{"compound": "the reaction Ru(C6H6)(chd)* + O* → Ru(chd)* + cyclo[CH(O)CHCHCHCHCH]* on Ru(10-15)", "system": "chd: 1,3-cyclohexadiene", "method": "optB88-vdW//rev-vdW-DF2", "remark": "this method puts whole depositions too far uphill", "reaction energy (each species adsorbed separately) [eV]": -0.67}
{"compound": "Mo(110) with 0.9×10¹⁴ Cl/cm² on its terrace", "system": "etch step *MoO2Cl + *Cl → MoO2Cl2(g) (the Mo is an adatom, and takes Cl from the terrace), lateral cell area of 1.12 nm²", "method": "RPBE//r2SCAN+rVV10", "remark": "not checked against measurements", "reaction energy (to the separated products) [eV]": 3.35, "reaction energy (to the adsorbed products, before desorption) [eV]": 0.73, "desorption energy of the gaseous product [eV]": 2.62, "reaction energy (to the adsorbed product in its lowest form found) [eV]": 0.49, "desorption energy of the gaseous product (from its lowest adsorbed form found) [eV]": 2.86}